Calculated properties

Q: What does r2SCAN meta-GGA give for the (11-20) surface of Sb2TeSe2 [R3m] (remark: on (11−20), next to Sb and Se)?
A: The barrier to splitting gaseous H2 in r2SCAN is 0.984 eV and the transition-state energy for splitting H2 in r2SCAN is 0.98 eV.

Q: What does r2SCAN meta-GGA give for the (010) surface of MnCoB3 [Cmcm] (remark: on (010), next to Co)?
A: The barrier to splitting gaseous H2 in r2SCAN is 0.24 eV, the barrier to splitting adsorbed H2 in r2SCAN is 0.48 eV and the transition-state energy for splitting H2 in r2SCAN is 0.24 eV.

Q: What does r2SCAN meta-GGA give for the (001) facet of η-manganese(II) nitride [I4/mmm, tetragonal] (remark: on (001), next to Mn and N)?
A: The barrier to splitting gaseous H2 in r2SCAN is 0.871 eV, the energy of H2's fragments side by side in r2SCAN is 0.72 eV and the transition-state energy for splitting H2 in r2SCAN is 0.87 eV.

Q: What does r2SCAN meta-GGA give for the (103) facet of lanthanum oxytelluride [I4/mmm, tetragonal] (remark: on (103), next to La and O)?
A: The barrier to splitting gaseous H2 in r2SCAN is 0.65 eV, the barrier to splitting adsorbed H2 in r2SCAN is 0.74 eV, the transition-state energy for splitting H2 in r2SCAN is 0.65 eV and the energy of H2's fragments side by side in r2SCAN is 0.52 eV.

Task: estimate the r2SCAN meta-GGA result for the (210) facet of wurtzite-stannite copper cadmium germanium sulfide (remark: on (210), next to Cd and S).
Answer: barrier to splitting gaseous H2 in r2SCAN 0.965 eV, barrier to splitting adsorbed H2 in r2SCAN 1.05 eV, transition-state energy for splitting H2 in r2SCAN 0.97 eV and energy of H2's fragments side by side in r2SCAN 0.74 eV

Q: What does r2SCAN meta-GGA give for the (110) facet of chalcopyrite zinc tin arsenide (remark: on (110), next to As and Sn)?
A: The barrier to splitting gaseous H2 in r2SCAN is 0.732 eV, the energy of H2's fragments side by side in r2SCAN is -0.60 eV and the transition-state energy for splitting H2 in r2SCAN is 0.73 eV.

Q: What does r2SCAN meta-GGA give for the (010) facet of post-perovskite calcium iridate (remark: on (010), next to Ca and O)?
A: The barrier to splitting gaseous H2 in r2SCAN is 0.125 eV, the barrier to splitting adsorbed H2 in r2SCAN is 0.28 eV, the transition-state energy for splitting H2 in r2SCAN is 0.13 eV and the energy of H2's fragments side by side in r2SCAN is -0.74 eV.

Q: What does the study of a molecule's splitting in DFT (r2SCAN, on a path from the gas that only a learned potential relaxed) give for the (001) facet of La9Al3N2 [P4/mmm, tetragonal] (remark: on the La side of (001))?
A: The barrier to splitting gaseous H2 in r2SCAN is 0 eV.

Q: What does r2SCAN meta-GGA give for the (0001) facet of rhombohedral aluminum carbide (remark: on (0001), next to Al and C)?
A: The barrier to splitting gaseous H2 in r2SCAN is 0.794 eV, the energy of H2's fragments side by side in r2SCAN is 0.30 eV and the transition-state energy for splitting H2 in r2SCAN is 0.79 eV.

Q: What does r2SCAN meta-GGA give for the (110) facet of AgCuZnGeTe4 [I-4, tetragonal] (remark: on (110), nearest to Ge)?
A: The barrier to splitting gaseous H2 in r2SCAN is 0.74 eV.

Q: What does r2SCAN meta-GGA give for the (001) facet of BiZr2O2 [I4/mmm, tetragonal] (remark: on (001), next to O and Zr)?
A: The barrier to splitting gaseous H2 in r2SCAN is 1.182 eV, the energy of H2's fragments side by side in r2SCAN is 0.85 eV and the transition-state energy for splitting H2 in r2SCAN is 1.18 eV.

Task: estimate the r2SCAN meta-GGA result for the (110) facet of chalcopyrite copper aluminum diselenide (remark: on (110), next to Al and Se).
Answer: barrier to splitting gaseous H2 in r2SCAN 1.09 eV, energy of H2's fragments side by side in r2SCAN 0.17 eV and transition-state energy for splitting H2 in r2SCAN 1.09 eV

Task: estimate the r2SCAN meta-GGA result for the (001) surface of Bi2MgO4 [C2/m] (remark: on (001), nearest to O).
Answer: barrier to splitting gaseous H2 in r2SCAN 1.086 eV and transition-state energy for splitting H2 in r2SCAN 1.09 eV

Q: What does r2SCAN meta-GGA give for the (0001) facet of ZrAl8C7 [R-3m, rhombohedral] (remark: on the second side of (0001), next to Al and C)?
A: The barrier to splitting gaseous H2 in r2SCAN is 0.794 eV, the energy of H2's fragments side by side in r2SCAN is 0.29 eV and the transition-state energy for splitting H2 in r2SCAN is 0.79 eV.

Q: What does r2SCAN meta-GGA give for the (01-12) facet of geikielite (magnesium titanate) [R-3, rhombohedral] (remark: on (01−12), next to Mg and O)?
A: The barrier to splitting gaseous H2 in r2SCAN is 0.503 eV, the barrier to splitting adsorbed H2 in r2SCAN is 0.65 eV, the transition-state energy for splitting H2 in r2SCAN is 0.50 eV and the energy of H2's fragments side by side in r2SCAN is 0.50 eV.

Task: estimate the the study of a molecule's splitting in DFT (r2SCAN, on a path from the gas that only a learned potential relaxed) result for the (010) facet of Sc7Ga2Te2 [Imm2, orthorhombic] (remark: on the Sc side of (010)).
Answer: barrier to splitting gaseous H2 in r2SCAN 0 eV

Q: What does r2SCAN meta-GGA give for the (0001) facet of CaZnSi [P-6m2, hexagonal] (remark: on (0001), with the saddle 0.01 eV below the gas)?
A: The barrier to splitting gaseous H2 in r2SCAN is 0 eV.

Task: estimate the r2SCAN meta-GGA result for the (100) facet of ordered Ga0.25Al0.75P [P-43m, cubic] (remark: on (100), nearest to Al and P).
Answer: barrier to splitting gaseous H2 in r2SCAN 0.319 eV and transition-state energy for splitting H2 in r2SCAN 0.32 eV

Task: estimate the r2SCAN meta-GGA result for the (10-10) facet of InTi3N2 [P6_3/mmc, hexagonal] (remark: on (10−10), with the saddle 0.03 eV below the gas).
Answer: barrier to splitting gaseous H2 in r2SCAN 0 eV

Task: estimate the the study of a molecule's splitting in DFT (r2SCAN, on a path from the gas that only a learned potential relaxed) result for the (111) facet of Zr3Zn3N [Fd-3m, cubic] (remark: on the ZrZn side of (111)).
Answer: barrier to splitting gaseous H2 in r2SCAN 0 eV

Task: estimate the r2SCAN meta-GGA result for the (110) facet of SrCd [Pm-3m, cubic] (remark: on (110), next to Sr).
Answer: barrier to splitting gaseous H2 in r2SCAN 0.091 eV and transition-state energy for splitting H2 in r2SCAN 0.09 eV

Task: estimate the r2SCAN meta-GGA result for the (010) facet of YGe5 [Cmcm, orthorhombic] (remark: on (010), next to Ge).
Answer: barrier to splitting gaseous H2 in r2SCAN 1.266 eV, energy of H2's fragments side by side in r2SCAN 0.66 eV and transition-state energy for splitting H2 in r2SCAN 1.27 eV

Q: What does r2SCAN meta-GGA give for the (131) facet of Ra5YO6 [C2/m, monoclinic] (remark: on (131), next to O and Ra)?
A: The barrier to splitting gaseous H2 in r2SCAN is 0.181 eV, the energy of H2's fragments side by side in r2SCAN is -0.05 eV and the transition-state energy for splitting H2 in r2SCAN is 0.18 eV.

Task: estimate the r2SCAN meta-GGA result for the (114) facet of CuGa3As2Te2 [P-4m2, tetragonal] (remark: on (114), next to Ga and Te).
Answer: barrier to splitting gaseous H2 in r2SCAN 0.863 eV, transition-state energy for splitting H2 in r2SCAN 0.86 eV and energy of H2's fragments side by side in r2SCAN 0.42 eV

Task: estimate the r2SCAN meta-GGA result for the (001) facet of Eu2CoAl4Si2 [I4/mmm, tetragonal] (remark: on (001), next to Eu and Si).
Answer: barrier to splitting gaseous H2 in r2SCAN 0.581 eV, energy of H2's fragments side by side in r2SCAN 0.35 eV and transition-state energy for splitting H2 in r2SCAN 0.58 eV

Q: What does r2SCAN meta-GGA give for the (31-2) facet of ordered Zr0.8Ti0.2N [C2/m, monoclinic] (remark: on (31−2), next to Zr)?
A: The barrier to splitting gaseous H2 in r2SCAN is 0.37 eV, the barrier to splitting adsorbed H2 in r2SCAN is 0.51 eV, the transition-state energy for splitting H2 in r2SCAN is 0.37 eV and the energy of H2's fragments side by side in r2SCAN is -0.35 eV.

Task: estimate the r2SCAN meta-GGA result for the (312) surface of Fe5Ni7 [C2/m] (remark: on (312)).
Answer: barrier to splitting gaseous H2 in r2SCAN 0 eV

Q: What does r2SCAN meta-GGA give for the (100) facet of TiNb5C4 [C2/m, monoclinic] (remark: on (100), nearest to Nb)?
A: The barrier to splitting gaseous H2 in r2SCAN is 0.124 eV.

Task: estimate the r2SCAN meta-GGA result for the (111) surface of fcc Ca [Fm-3m] (remark: on (111)).
Answer: barrier to splitting gaseous H2 in r2SCAN 0.094 eV, transition-state energy for splitting H2 in r2SCAN 0.09 eV and energy of H2's fragments side by side in r2SCAN -1.71 eV

Task: estimate the r2SCAN meta-GGA result for the (102) facet of chalcopyrite lithium indium telluride [I-42d, tetragonal] (remark: on (102), nearest to In and Te).
Answer: barrier to splitting gaseous H2 in r2SCAN 0.79 eV, barrier to splitting adsorbed H2 in r2SCAN 0.88 eV, transition-state energy for splitting H2 in r2SCAN 0.79 eV and energy of H2's fragments side by side in r2SCAN 0.20 eV

Q: What does the study of a molecule's splitting in DFT (r2SCAN, on a path from the gas that only a learned potential relaxed) give for the (103) facet of ScTi2N2 [Immm, orthorhombic] (remark: on (103))?
A: The barrier to splitting gaseous H2 in r2SCAN is 0 eV.

Q: What does r2SCAN meta-GGA give for the (100) facet of NdCu4Al8 [I4/mmm, tetragonal] (remark: on the Al side of (100), next to Al and Cu)?
A: The barrier to splitting gaseous H2 in r2SCAN is 0.428 eV, the energy of H2's fragments side by side in r2SCAN is -0.53 eV and the transition-state energy for splitting H2 in r2SCAN is 0.43 eV.